Calculated properties

Q: What does GW (G₀W₀@r²SCAN) give for TiVO4 (C2/m)?
A: The computed least direct gap is 1.66 eV, the computed band gap with spin-orbit coupling is 1.57 eV, the distance between the two spins' valence tops is 2.90 eV, the distance between the two spins' conduction bottoms is 0.17 eV, the quasiparticle weight at valence top is 0.67 and the quasiparticle weight at conduction bottom is 0.69.

Q: What does r2SCAN give for Pd2TeSe2 (P21/m)?
A: The interband ε2 (0.5 eV) is 57, the interband ε2 (0.75 eV) is 44, the interband ε2 (1 eV) is 39, the interband ε2 (1.25 eV) is 31, the interband ε2 (1.5 eV) is 24 and the interband ε2 (2 eV) is 16.

Task: estimate the r2SCAN result for BaIn3 (P63/mmc).
Answer: mean Bader charge (Ba) 1.21 e and mean Bader charge (In) -0.40 e

Q: What does r²SCAN+rVV10 give for tetragonal InAuHg2S4 (I-42m)?
A: The field gradient Vzz (In) is -0.17 ×10²¹ V/m², the field gradient's asymmetry (In) is 0.00, the quadrupole coupling size (In) is 3.23 MHz, the highest NQR line (In) is 0.538 MHz, the field gradient Vzz (S) is 2.58 ×10²¹ V/m² and the field gradient's asymmetry (S) is 0.84.